At the r²SCAN level, Zr5Sn3S (space group P63/mcm) shows a net magnetic moment μ of 0.00 μ_B/atom.

According to r2SCAN+U, FeB3O6 (space group P63/mmc) has a maximum atomic magnetic moment μ_max of 4.07 μB, a magnetization of 0.00 T and a FM stabilisation energy against the most favourable competing order of -9 meV per magnetic atom.

At the r²SCAN level, Ga2Ce3B12 (space group I4/mmm) shows a mass density of 5.48 g cm⁻³, an energy above the convex hull of competing phases of 91 meV per atom, an E_coh of 5.93 eV per atom and a total density of states (TDOS) at EF of 0.41 per eV per atom.

According to r²SCAN, ReNbGdB6 (space group Pmma) has a maximum atomic magnetic moment μ_max of 6.94 μB, a magnetization of 0.00 T, an abs((N_↑ − N_↓)/(N_↑ + N_↓)) at EF of 0.0 % and a FM stabilisation energy against the most favourable competing order of -3 meV per magnetic atom.